Computed values

V3W (Fm-3m)
functional: r²SCAN
wavelength (dip in reflectance): 420 nm
reflectance (dip in reflectance): 52 %